Crystal	Symmetry	Case	Functional	Remark	Distance from the K atom to its nearest neighbour, Sb (charge +1) [Å]	Displacement of the K atom from the lattice site (charge +1) [Å]
AlSb	F-43m	K on Al's site	DD-RSH-CAM	this charge state isn't settled	3.14	1.44